First-principles data

formula  space group  theory  calculated Eg [eV]
Na2MnSnCl6  R3  HSE06  3.93
MoTi3C2N2  #65  AM05  0.00